DFT results

Compound & Space group & Functional & Result \\
\hline
NaLaBr$_{4}$ & No. 13 & r²SCAN+rVV10 & hole eff. mass (21° from bc-plane normal) 1.6 m_e; effective hole mass along a direction tilted 21° from the c axis 9.2 m_e \\
AgVAsO6 & C2/c & r2SCAN & m*$_{h}$ (17° off [101]) 1.0 m_e; m*$_{h}$ (20° off [10$\bar{1}$]) 5.5 m_e; b-axis hole effective mass 8.0 m_e \\